Formula; Symmetry; Functional; Result
Li4Zn(NH2)6; C2221; r2SCAN meta-GGA; "electrons per atom (filled shells, Zn 3d) 10; band centre from the valence band top (filled shells, Zn 3d) -4.54 eV; electrons per atom (filled shells, N 2p) 4.6; band centre from the valence band top (filled shells, N 2p) -3.04 eV; electrons per atom (filled shells, H 1s) 0.4; band centre from the valence band top (filled shells, H 1s) -5.75 eV"
K2UTeO7; P21/c; r2SCAN meta-GGA; "electrons per atom (filled shells, Te 5s) 0.7; band centre from the valence band top (filled shells, Te 5s) -9.32 eV; electrons per atom (filled shells, Te 5p) 1.2; band centre from the valence band top (filled shells, Te 5p) -5.33 eV; electrons per atom (filled shells, O 2p) 4.8; band centre from the valence band top (filled shells, O 2p) -2.28 eV"
Tl3POS3; P63; r2SCAN+rVV10; "electrons per atom (filled shells, Tl 6s) 1.9; band centre from the valence band top (filled shells, Tl 6s) -3.75 eV; electrons per atom (filled shells, Tl 6p) 0.7; band centre from the valence band top (filled shells, Tl 6p) -2.47 eV; electrons per atom (filled shells, P 3p) 1.5; band centre from the valence band top (filled shells, P 3p) -5.00 eV"
Y3CrAl3Ge2; P-62m; r2SCAN meta-GGA; "electrons per atom (filled shells, Y 4d) 2.2; band centre from the Fermi level (filled shells, Y 4d) -2.52 eV; electrons per atom (filled shells, Cr 3d) 5.1; band centre from the Fermi level (filled shells, Cr 3d) -2.13 eV; electrons per atom (filled shells, Al 3p) 2.2; band centre from the Fermi level (filled shells, Al 3p) -3.22 eV"
Zr2RuSi2; C2/m; r2SCAN meta-GGA; "electrons per atom (filled shells, Zr 4d) 3.1; band centre from the Fermi level (filled shells, Zr 4d) -2.24 eV; electrons per atom (filled shells, Ru 4d) 7.5; band centre from the Fermi level (filled shells, Ru 4d) -2.93 eV; electrons per atom (filled shells, Si 3p) 2.9; band centre from the Fermi level (filled shells, Si 3p) -3.55 eV"
Ag4TeCl2; Cc; r2SCAN+rVV10; "electrons per atom (filled shells, Ag 4d) 9.9; band centre from the valence band top (filled shells, Ag 4d) -3.49 eV; electrons per atom (filled shells, Te 5s) 1.8; band centre from the valence band top (filled shells, Te 5s) -11.15 eV; electrons per atom (filled shells, Te 5p) 4.6; band centre from the valence band top (filled shells, Te 5p) -2.50 eV"
K3UPu2S6; C2/m; r2SCAN+rVV10; "electrons per atom (filled shells, K 3p) 6.0; band centre from the valence band top (filled shells, K 3p) -14.81 eV; electrons per atom (filled shells, U 6d) 2.1; electrons per atom (filled shells, U 5f) 3.0; band centre from the valence band top (filled shells, U 5f) -0.60 eV; electrons per atom (filled shells, Pu 6d) 2.0"
KNaS; Pnma; r2SCAN meta-GGA; "electrons per atom (filled shells, K 3p) 6.0; band centre from the valence band top (filled shells, K 3p) -13.19 eV; electrons per atom (filled shells, S 3p) 5.4; band centre from the valence band top (filled shells, S 3p) -0.61 eV"